When Pd dissolved in HfC (space group No. 225) (element-rich limits at μi = μi(pure element) or where a vacancy formation energy reaches zero, other compounds neglected) is calculated with RPBE on r2SCAN geometries (remark: the same calculation in r2SCAN missed its lab check), the activation energy for C-vacancy-mediated diffusion at equilibrium under Hf-rich conditions, referenced to the most stable site is 3.22 eV and the equilibrium activation energy Q for diffusion via C vacancies in the C-rich limit, measured from its lowest-energy site is 4.90 eV.